r²SCAN+U+rVV10 gives Sr$_{2}$CoO$_{3}$Cl in P2$_{1}$/m, No. 11 a net magnetic moment of 0.00 μB per atom.

r²SCAN+U gives Mn$_{3}$Al$_{4}$Cr$_{2}$O$_{12}$ in I4$_{1}$/amd, No. 141 a net magnetic moment of 0.00 μB per atom.

r2SCAN gives Li3SrMnN3 in R-3 a net magnetic moment of 0.00 μB per atom.

r²SCANh predicts that chalcopyrite magnesium silicon arsenide in I$\bar{4}$2d, No. 122 has a net magnetic moment of 0.00 μB per atom.

PBE gives VZn$_{3}$ in Pm$\bar{3}$m, No. 221 a net magnetic moment of 0.00 μB per atom.

r2SCAN gives LaRhPH in I4$_{1}$md, No. 109 a net magnetic moment of 0.00 μB per atom.

optB86b-vdW gives HgSnF$_{8}$ in Cmmm, No. 65 a net magnetic moment of 0.00 μB per atom.

r2SCAN gives La$_{3}$Ac$_{2}$Sb$_{3}$As in P6$_{3}$/mcm, No. 193 a net magnetic moment of 0.00 μB per atom.

r²SCAN+rVV10 predicts that Na5Ag2Cl7 in I4/mmm has a net magnetic moment of 0.00 μB per atom.

r2SCAN gives EuNbO$_{3}$ in Pm$\bar{3}$m, No. 221 a net magnetic moment of 1.39 μB per atom.

r2SCAN gives KAgBi$_{2}$Se$_{4}$ in Imma, No. 74 a net magnetic moment of 0.00 μB per atom.

r2SCAN gives TlThF5 in P21/m a net magnetic moment of 0.00 μB per atom.

PBE0 predicts that beryllium carbonate in Pna2$_{1}$, No. 33 has a net magnetic moment of 0.00 μB per atom.

r²SCAN+U gives KMnF4 in P21/c (remark: the magnetic order is undecided) a net magnetic moment of 0.67 μB per atom.

PBE predicts that Y$_{3}$Ir$_{2}$Pt$_{2}$Ga$_{4}$ in Immm, No. 71 has a net magnetic moment of 0.00 μB per atom.

r2SCAN gives LaLu4N5 in R-3m a net magnetic moment of 0.00 μB per atom.